Computed values

ReTcB4 [C2/m], +0.75% biaxial strain in the (001) plane / MACE-MPA-0 (machine-learned potential) / V/N: 9.2 A^3/atom